Rh2S3 (Pbcn), (010) surface plane, 8.9 Å thick film | HSE06 | E_vac − E_VBM 6.07 eV
K2PdS2 (Cmc21), (010) surface plane, 22.9 Å thick film | HSE06 | E_vac − E_VBM 3.78 eV
KSrSb (P63/mmc), (10-10) surface, 5.0 Å film | r2SCAN+D3(BJ)-ATM+SOC | E_vac − E_VBM 3.34 eV
MnGa2O4 (C2/m), (010) surface, 7.5 Å film | HSE06 (remark: not the ground state) | E_vac − E_VBM 5.68 eV